Computed values

Formula  Symmetry  Functional  Calculated band gap [eV]
trigonal MgCsSbBr₆  P312  r²SCAN+D3(BJ)  3.4